When TiLiNa₂F₆ (P2₁/c) is calculated with r2SCAN+U (remark: the magnetic order is undecided), the net magnetization is 0.1 μB per atom.